DFT results

We ran DFT (PBE) on the (100) surface of monostrontium ruthenate in Pnma (5.5 Å film) and found that its density of states within about 0.2 eV of the Fermi level is 0.883 states/eV per atom.
When zinc silicon diphosphide in P3m1 is calculated with SCAN, the density of states within about 0.2 eV of the Fermi level is 0.157 states/eV per atom and the mean Fermi velocity is 3.215 10⁵ m/s.
We ran vdW-DF on the (10-10) surface of CoNi2Si6 in P-3m1 (9.8 Å film) (remark: doubtful) and found that its density of states within about 0.2 eV of the Fermi level is 0.290 states/eV per atom.
When Ta2Co intermetallic in I4/mcm is calculated with revPBE, the density of states within about 0.2 eV of the Fermi level is 0.881 states/eV per atom.
We ran DFT (PBEsol) on the (111) surface of fcc titanium (9.5 Å film) and found that its density of states within about 0.2 eV of the Fermi level is 2.016 states/eV per atom.
We ran DFT (PBEsol) on the (110) surface of iron cobalt boride FeCoB in Fmmm (7.1 Å film) and found that its density of states within about 0.2 eV of the Fermi level is 0.738 states/eV per atom, its spin polarisation near the Fermi level is -37.77 % and its largest spin moment on one atom is 2.568 μB.
When the (0001) surface of W3Mo in R-3m (3.7 Å film) is calculated with r2SCAN meta-GGA, the density of states within about 0.2 eV of the Fermi level is 0.889 states/eV per atom.
When the (101) surface of MnFe intermetallic in P4/mmm (9.9 Å film) is calculated with DFT-LDA (remark: doubtful), the density of states within about 0.2 eV of the Fermi level is 1.656 states/eV per atom.